| Formula | Case | Functional | Remark | Result |
|---|---|---|---|---|
| Si | vacant Si lattice site, defects of charge +2 at 1 × 10²⁰ cm⁻³, no scattering by free electrons or holes | PBEsol (partly with r2SCAN force constants) + T-matrix and Boltzmann transport | the same calculation in r2SCAN missed its lab check on dopants that give free carriers; the change in the bonds probably reaches beyond the atoms calculated; from a small supercell, whose images affect the defect strongly; a lower structure may have been missed; this charge state may not be the stable one; rough, as an atom is too loosely held to be harmonic; sensitive to a small gap between the defect's levels | κph at 300 K for a 20 nm phonon-boundary scattering length 10.2 W/m·K; κph at 300 K for a 100 nm phonon-boundary scattering length 16.3 W/m·K; κph at 300 K for a 1000 nm phonon-boundary scattering length 21.4 W/m·K |
| elementary step CHNH2* → CNH2* + H* on Si-terminated MoSi2(10-11) (hexagonal phase) | - | harmonic transition-state theory on r2SCAN+rVV10//rev-vdW-DF2 | the same calculation in rev-vdW-DF2 missed its lab check on barriers | log₁₀ of the forward rate constant kf (s⁻¹) at 200 °C 7.0; log₁₀ of the forward rate constant kf (s⁻¹) at 300 °C 8.3; log₁₀ of the forward rate constant kf (s⁻¹) at 400 °C 9.2; log10 of the reverse rate constant in s⁻¹ at 300 °C, per site at unit coverages 7.0 |
| free-standing (001) slab of polar orthorhombic (Pca21) HfO2 with 12 cation layers | polar along c, added OH⁻/H⁺ ion pairs at 1 per 26 Å² cell, anion on the positive face and cation on the negative | r2SCAN+rVV10 | not checked against measurements | average bond length in cation layer 1 from the positive polar surface 2.077 Å; average bond length in cation layer 2 from the positive polar surface 2.133 Å; average bond length in cation layer 3 from the positive polar surface 2.131 Å; average bond length in cation layer 4 from the positive polar surface 2.131 Å; average bond length in cation layer 5 from the positive polar surface 2.131 Å; average bond length in cation layer 6 from the positive polar surface 2.130 Å |
| 4-cation-layer free-standing (110) slab of α-PbO2-structured GeO2 (Pbcn) | indexed with a = 4.3 Å, b = 5.3 Å, c = 4.8 Å, no adsorbates | r2SCAN+rVV10 | not checked against measurements | mean Bader charge of the cations in cation layer 1, counted inward from the surface and averaged over the two faces 2.52 e; mean Bader charge of the cations in cation layer 2, counted inward from the surface and averaged over the two faces 2.59 e |
| bare Mo(110) versus amorphous Si3N4 with 4.3 NH2 and 4.3 NH per nm² | initial uptake of bis(tert-butylimido)bis(dimethylamido)molybdenum after the inhibitor bis(dimethylamino)dimethylsilane (100 Pa; a layer with a one-molecule gap in each cell wherever it stays), precursor at 10 Pa | transition-state theory on r2SCAN+rVV10 (no better than guessing on published processes) | this method missed its lab check on sticking probabilities; first steps on ideal surfaces, not a film's selectivity; one patch of a glass that a learned potential made; the limits are for a further step that takes 1 s or no time; the slab has a lower form; this approach missed its lab check on selectivity; uptake on Mo(110) is rough | minimum log10 ratio of the uptake rate on Mo(110) to that on Si3N4 at 250 °C 3.0; minimum log10 ratio of the uptake rate on Mo(110) to that on Si3N4 at 350 °C 0.3; upper estimate of log10 of the uptake rate on Mo(110) relative to Si3N4 at 250 °C 5.5; upper estimate of log10 of the uptake rate on Mo(110) relative to Si3N4 at 350 °C 6.0 |
| Si-O bond-breaking step in wet etching of low-k SiCOH (modeled by the Si(CH3)2F-OSiH3 cluster) by H3PO4 in water | 3 added explicit waters, c(etchant) = 1 mol/L, along the associative path | r2SCAN-D4/SMD//B3LYP-D4 | this method missed its lab check | ΔG of the reactant complex vs. separated reactants (25 °C) 25.4 kJ mol⁻¹; Gibbs free energy of the intermediate (adduct) relative to the separated reactants at 25 °C 75.6 kJ mol⁻¹; Gibbs energy change from the separated reactants to transition state 2 (Si–O bond scission accompanied by 3 hydrogen transfers) at 25 °C 78.4 kJ mol⁻¹; product-complex free energy at 25 °C, referenced to the free reactants 17.4 kJ mol⁻¹ |
| a-SiO2 (4.1 OH/nm²) | reaction PH2(tBu) → C4H10P* + H* (by P-H scission, with the H going to the surface's O, opening one of the surface's Si-O bonds; PH2(tBu) = (tert-butyl)phosphine), A = 1.45 nm² per cell | rev-vdW-DF2//r2SCAN+rVV10 | r2SCAN+rVV10 missed its lab check on barriers; a lower path may exist; one patch of a glass that a learned potential made; the slab has a lower form | ΔE‡ (from the adsorbed state) 2.37 eV; energy of the transition state with respect to the separated reactants 1.56 eV |
| Ti(CH3CH(CH3)O) adsorbed on Si-terminated C49-TiSi2(021) (axes a < c < b) | - | optB88-vdW//rev-vdW-DF2 | the same calculation in rev-vdW-DF2 missed its lab check | E_f (vs. Ti(s), CH4(g), H2O(g), H2(g)) -0.58 eV |